MACE-MPA-0+D3(BJ) (machine-learned potential) predicts that Ca3PbGa4O10 [P1] has an energy of formation of -2.4 eV/atom.
PBEsol gives Cl2 F1 Lu1 [#15] an energy of formation of -2.9 eV/atom.